1. lutetium sesquitelluride (R-3), (11-20) face, film 14.6 angstroms in thickness: HISS calculated minimum direct band gap 2.045 eV
2. TlHfS2Cl (P21/m), (001) surface, 8.4 Å film: DFT-PBEsol calculated minimum direct band gap 1.440 eV
3. AsO$_4$Pd (I4$_1$md), (110) face, film 9.2 angstroms in thickness: HSEsol (remark: doubtful) calculated minimum direct band gap 0.323 eV
4. BaAl2Te4 (P4/nbm), (100) surface, 12.7 Å film: BLYP+D3 calculated minimum direct band gap 2.112 eV